harmonic transition-state theory on optB88-vdW//rev-vdW-DF2 gives the surface reaction Ta(CH3OH)(CH3O)4(NH2)* → Ta(CH3O)4(NH2)* + CH3OH* on the N termination of ε-phase TaN(10-11) (remark: the same calculation in rev-vdW-DF2 missed its lab check on barriers; a bond is so stretched that an adsorbate may be little more than its pieces) a 300 °C reverse rate constant per site at unit coverages, log10(k/s⁻¹) of -2.3.